{"compound": "bcc Ta", "system": "(110) face", "experimental value": "Ta (bcc, Im-3m): mean surface energy = 2.8 J/m²", "method": "r2SCAN meta-GGA", "surface energy [J/m²]": 2.57}
{"compound": "In₂SnTe", "space_group": "Pmma", "method": "r2SCAN meta-GGA", "bulk modulus [GPa]": 34}
{"compound": "In₂SbAs", "space_group": "P4̄m2", "method": "r²SCAN+rVV10", "density [g/cm³]": 5.65, "energy above competing phases [meV/atom]": 23, "cohesive energy [eV/atom]": 3.05, "states at Fermi level [per eV per atom]": 0.00}
{"compound": "BAsO₄", "space_group": "Cc", "method": "r²SCAN+rVV10", "net magnetic moment [μB per atom]": 0.00}
{"compound": "Ca₅VP₄", "space_group": "P2₁/m", "method": "r2SCAN meta-GGA", "formation energy [eV per atom]": -1.20}
{"compound": "Bi₂NiO₅", "space_group": "P2₁/c", "method": "r²SCAN+U+rVV10", "formation energy [eV per atom]": -1.16}
{"compound": "MgCd2FeSn2O8", "space_group": "P2221", "method": "HSE06 hybrid DFT", "volume [Å³ per atom]": 12.8}
{"compound": "Mn₂Nb₉S₆", "space_group": "P6̄2m", "method": "r²SCAN+rVV10", "bulk modulus [GPa]": 117}
{"compound": "ScAl₄Bi₄", "space_group": "P2₁/m", "method": "r²SCAN+rVV10", "density [g/cm³]": 7.05, "energy above competing phases [meV/atom]": 44, "cohesive energy [eV/atom]": 3.44, "states at Fermi level [per eV per atom]": 0.26}
{"compound": "BaPdO2", "space_group": "Pnma", "method": "HSEsol", "net magnetic moment [μB per atom]": 0.00}
{"compound": "Na2CoP2O7", "space_group": "P-421m", "method": "r²SCAN+U+rVV10", "largest atomic moment [μB]": 2.52, "magnetisation [T]": 0.00, "lead of parallel spins over the best other order [meV per magnetic atom]": -5}
{"compound": "NaMgSiF₇", "space_group": "Imma", "method": "HSE06 hybrid DFT", "calculated least direct gap [eV]": 9.76}
{"compound": "Co3Ge", "space_group": "Cmcm", "method": "r2SCAN meta-GGA", "net magnetic moment [μB per atom]": 1.05}
{"compound": "YCF₇", "space_group": "P3̄", "method": "r²SCAN+rVV10", "volume [Å³ per atom]": 14.8}
{"compound": "InGe2", "space_group": "P-3m1", "method": "r2SCAN meta-GGA", "volume [Å³ per atom]": 24.6}
{"compound": "LaSc₃InN₅", "space_group": "P4mm", "method": "r2SCAN meta-GGA", "calculated band gap [eV]": 0.00}